Computed values

At the HSE06 level, SrIr2B2N (I4/mmm, #139) (pressurized to 5 GPa) (remark: without LO-TO splitting) shows a highest zone-center phonon frequency of 1204 cm-1. According to HISS, W3Rh (Fm-3m, #225) (remark: without LO-TO splitting) has a highest zone-center phonon frequency of 195 cm-1. According to SevenNet-l3i5 (machine-learned potential), VCrPt4 (Pmmm, #47) (uniaxial [010] strain of -3%) (remark: without LO-TO splitting) has a highest zone-center phonon frequency of 252 cm-1. According to PBEsol, aluminum monoselenide (Pnnm, #58) (remark: without LO-TO splitting) has a highest zone-center phonon frequency of 431 cm-1. At the PBEsol level, SnGe4Se4Te (R3m, #160) (-0.75% biaxial strain parallel to (0001)) (remark: without LO-TO splitting) shows a highest zone-center phonon frequency of 192 cm-1. According to HSE06, TiIrAl5 (P4/mmm, #123) (remark: without LO-TO splitting) has a highest zone-center phonon frequency of 370 cm-1. According to PBEsol, CsSrH2F (P4/mmm) (at 1.5 GPa) (remark: without LO-TO splitting) has a highest zone-center phonon frequency of 1155 cm-1. At the SOGGA level, Zr2AgAuZn2 (P-6m2, #187) (remark: without LO-TO splitting) shows a highest zone-center phonon frequency of 235 cm-1. According to PBEsol, Ti2NbW3N6 (R3, #146) (remark: without LO-TO splitting) has a highest zone-center phonon frequency of 625 cm-1. At the MACE-MPA-0 (machine-learned potential) level, Hg4Se3S (Amm2, #38) (uniaxial [010] strain of -4.5%) (remark: without LO-TO splitting) shows a highest zone-center phonon frequency of 214 cm-1. According to SOGGA, L12 Ni3Co (Pm-3m) (+2.4% biaxial strain in the (001) plane, other dimensions held) (remark: without LO-TO splitting) has a highest zone-center phonon frequency of 270 cm-1. At the MACE-MPA-0 (machine-learned potential) level, Zr2TaN3 (Immm) (remark: without LO-TO splitting) shows a highest zone-center phonon frequency of 460 cm-1.